Computed values

## Ba(OH)Br (P6_3mc, No. 186)
DFT (r2SCAN) results
E_above_hull: 18 meV per atom
cohesive energy (E_coh): 4.33 eV per atom
density ρ: 4.09 g/cc

## K2LiNp2S6 (C2/m, No. 12)
r2SCAN+rVV10 results
computed bandgap: 0.62 eV

## CaSc2Cu9 (R-3m, No. 166)
DFT (r2SCAN) results
average volume per atom: 14.7 A^3/atom

## La2SnI8 (C2/m)
r2SCAN+rVV10 results
formation energy per atom: -1.41 eV per atom

## Pd4Cu3Sn (P4/mmm, No. 123)
DFT (r2SCAN) results
average atomic basin volume of palladium from Bader analysis: 16.2 Å³
average atomic basin volume of copper from Bader analysis: 11.4 Å³
average atomic basin volume of tin from Bader analysis: 14.8 Å³

## ordered SrTe0.5Se0.25S0.25 (P2/m, No. 10)
r2SCAN+rVV10 results
formation energy per atom: -2.21 eV per atom

## Ag2AuAsSe4 (I-4, No. 82)
r2SCAN+rVV10 results
density of states at the Fermi energy: 0.015 per eV per atom

## La5Co2Sn (I4/mcm, No. 140)
DFT (r2SCAN) results
highest spin moment in any atom-centred sphere: 1.16 Bohr magnetons
energy of the lowest competing magnetic order relative to the lowest altermagnetic order: -23 meV per magnetic atom

## CaRhSi3 (I4mm)
DFT (r2SCAN) results
CIELAB lightness L*: 78
CIELAB a*: 8
CIELAB b* (+ yellow, − blue): 4
C*_ab: 9

## Ca2CoSn8 (P4/mmm, No. 123)
DFT (r2SCAN) results
remark: metallic, and in good metals electrons carry most of the heat
ratio of bulk to shear moduli (K/G): 2.08
longitudinal speed of sound: 3.57 km/s
transverse sound velocity: 1.94 km/s
mean sound speed: 2.16 km/s
Debye temperature T_D: 221 K
minimum lattice thermal conductivity: 0.49 W/m-K

## Gd3Ru2Ge3 (Cmcm)
DFT (r2SCAN) results
mean Bader charge on gadolinium atoms: 1.47 e
mean Bader charge on ruthenium atoms: -0.94 e
mean Bader charge on germanium atoms: -0.84 e

## Mg2NiSn2 (C2/m, No. 12)
DFT (r2SCAN) results
orbital-resolved DOS at E_F for Ni 3d (eV⁻¹ per Ni atom): 0.41
orbital-resolved DOS at E_F for Sn 5s (eV⁻¹ per Sn atom): 0.040
orbital-resolved DOS at E_F for Sn 5p (eV⁻¹ per Sn atom): 0.35